Within ωB97M-V//r²SCAN+rVV10, the ligand transfer O* + GeF4 → O-GeF3* + F*, which hands F to a top Si atom (originally bonded to 4 O) on amorphous SiO₂ presenting 1.4 free OH per nm² (cell area 1.45 nm²) (remark: not checked against measurements; one patch of a glass that a learned potential made; the site is in a strained three-membered ring; the surface is metastable, as it has a lower form) is found to have an E_ads of the reactant prior to reaction (more negative = stronger binding) of -0.62 eV and a product energy with respect to the separated reactants of -2.06 eV.
Substitutional Zr on the La site complexed with substitutional F on the O site (Zr_La–F_O) in A-lanthanum oxide (charge -1, spin 1/2, on the O site with 6 La at a mean 2.73 Å, about C1 symmetry, nucleus: La with 7 O at 2.31 to 2.74 Å, 3.85 Å from the atom with the most spin) was studied in DD-PBE0 on HSE06 geometries (remark: the cell is far too small for this state; the isotropic part lacks core polarization), where its isotropic part of the ¹³⁹La hyperfine tensor equals 22.9 MHz and its anisotropic ¹³⁹La hyperfine coupling constant b (A∥ = a + 2b) equals -0.38 MHz.
Within r²SCAN+rVV10//rev-vdW-DF2, the decomposition of surface-bound CH₃CH₂I to surface-bound CH₃CHI and H on Ru(0001) with 4.9 coadsorbed I atoms per nm² (A = 1.02 nm²) (remark: the same calculation in rev-vdW-DF2 missed its lab check on clean surfaces' barriers; any barrier to entering the layer is left out) is found to have a TS energy vs. gas-phase reactant of 0.14 eV.
The etch reaction InF3(s) + NMe3(g) → InF3(NMe3)(g) of crystalline InF₃ in R-3c was studied in rev-vdW-DF2//r²SCAN+rVV10 (remark: only r2SCAN+rVV10 has a lab check's verdict), where its overall reaction energy per atom removed equals 1.33 eV.
Ge migration by the vacancy mechanism in NbN in P-6m2 (on N's site, paired with a vacancy of N) was studied in PBEsol on r²SCAN geometries (remark: not checked against measurements; a structure wasn't relaxed in its final electronic state; activation energies built on it missed their lab check), where its migration energy in the (001) plane equals 3.55 eV, its upper-bound activation energy for migration in three dimensions equals 5.73 eV and its highest transition-state energy among the impurity hops, referenced to the ground-state impurity–vacancy complex equals 2.92 eV.
a single Hf adatom on clean TiC(100) was studied in transition-state theory on r²SCAN+rVV10 (remark: this method missed its lab check on barriers), where its per-path rate constant for hopping in the lowest-barrier direction at 25 °C equals 180 s⁻¹, its per-path rate constant for hopping in the lowest-barrier direction at 100 °C equals 25000 s⁻¹, its per-path rate constant for hopping in the lowest-barrier direction at 250 °C equals 7e+06 s⁻¹ and its per-path rate constant for hopping in the lowest-barrier direction at 400 °C equals 1.6e+08 s⁻¹.
Within DFT (r2SCAN), amorphous AlN with one added Ni atom (defect charge 0, ensemble average over cells) (remark: not checked against measurements; a learned potential made the glass; a lower path may be missing) is found to have an overall barrier to travel 10 Å from the most stable position of 2.73 eV.
the gas-phase reaction Sn(CH₃)₄ + PH₃ → Sn(CH₃)₃(PH₂) + CH₄ was studied in transition-state theory with Eckart tunneling on ωB97M-V//ωB97X-D3(BJ) (remark: this method missed its lab check on rates), where its high-pressure-limit log₁₀(reaction efficiency per collision) at 100 °C equals -35.8, its high-pressure-limit log₁₀(reaction efficiency per collision) at 200 °C equals -29.1, its high-pressure-limit log₁₀(reaction efficiency per collision) at 300 °C equals -24.6 and its high-pressure-limit log₁₀(reaction efficiency per collision) at 400 °C equals -21.4.
Within hybrid DFT (HSE06), V_N near the interface of coherently strained Al₀.₅Ga₀.₅N on GaN(0001) (in GaN, 0.9 Å from interface 2 (GaN (0001̄), N face, against Al₀.₅Ga₀.₅N), 1 Al + 3 Ga neighbours) (remark: one site in one model) is found to have a net spin moment of the cell at charge +2 of 1 μB, a minimum gallium–gallium separation across the vacancy in the +2 charge state of 3.48 Å and a largest atomic Hirshfeld spin population, on Ga, charge state +2 of 0.17 μB.
Substitutional Zr on the Hf site complexed with substitutional Mg on the Hf site (Zr_Hf–Mg_Hf) in m-hafnium oxide (charge -1, spin 1/2, about C1 symmetry, nucleus: Mg with 6 O at 2.02 to 2.24 Å, part of the defect, 2.17 Å from the atom with the most spin) was studied in DD-PBE0 on HSE06 geometries (remark: this charge is never the stable one), where its ²⁵Mg quadrupolar coupling constant C_Q equals 4.62 MHz and its atomic spin population (Voronoi partitioning) equals -0.004 electrons.
Within PBEsol on rescaled r²SCAN geometries, (101̄0) cleavage through a layer of substitutional Al on Ga sites in gallium nitride in P6₃mc (wurtzite phase, Al areal density 1.51 nm⁻², i.e. 1 per 4 in-plane primitive cells, no net charge, cleavage between atomic layers separated by 1.84 Å, mixed Ga/N termination on each side) (remark: not checked against measurements) is found to have a segregation energy per Al atom from the bulk to the relaxed fracture surface (negative for an embrittler) of -0.08 eV, a relative change in relaxed work of separation with respect to the pure crystal of -0.5 % and a Griffith work of fracture after relaxation (both fracture surfaces together) of 3.53 J/m2.
Within PBEsol on r²SCAN geometries, antimony interstitial in amorphous hydrogenated silicon, 10 at.% hydrogen (most stable site in each amorphous cell, cell-averaged) (remark: not checked against measurements; a learned potential made the glass; this method may prefer other sites; charge or spin leaves the guest in some cells; a charge between them is left out, as it didn't stay on the guest) is found to have a (1+/1−) level relative to the valence band maximum of 0.50 eV.